Simulation summary

When ScZr4Ga (Cmmm) is calculated with r2SCAN, the computed energy band gap is 0.00 eV.